Within ωB97M-V//r2SCAN+rVV10, the reaction O-GaMe2* + O3 → O-GaMe(CH2-OOOH)* (oxidant's insertion; following O-H* + GaMe3 → O-GaMe2* + CH4; the grafted Ga is bonded to one O and one OH of the surface) on α-cristobalite SiO$_2$(101) with single silanols (one OH per surface Si) at 4.9 per nm² (1.63 nm² simulation cell) (remark: not checked against measurements; an electron probably moves on adsorption; one determinant describes ozone poorly; the surface has already gained unpaired spins) is found to have an activation energy from the adsorbed state of 0.88 eV.